Simulation summary

monoclinic HfO2 [P21/c], Ti on Hf's site next to interstitial N, charge 0, spin 1/2, about C1 symmetry, nucleus: Hf with 6 O at 2.03 to 2.25 Å and 1 N at 2.24 Å, 2.24 Å from the atom with the most spin | HSE06 (remark: hardly checked against measurements for such a metal; this charge is never the stable one; the isotropic part lacks core polarization) | ¹⁷⁷Hf isotropic hyperfine parameter a_iso 17.2 MHz | ¹⁷⁷Hf dipolar HFC A_dip (A∥ = A_iso + 2A_dip) 2.24 MHz